DFT results

## intermediate in the aqueous cleavage of the Ge-H bond of GeH2(SiH3)-H (a cluster model of SiGe) by OH⁻ with N(CH3)4⁺, 3 further explicit waters, etchant at 1 mol/L, its parts already together, direct path with no adduct; at this point: with the bond broken and a new group on the center
ωB97M-V/SMD//B3LYP-D4 results
IAO charge on the central Ge atom: 0.64 e
leaving-hydrogen IAO charge: -0.60 e
Wiberg bond index of the newly formed Ge–O bond: 0.75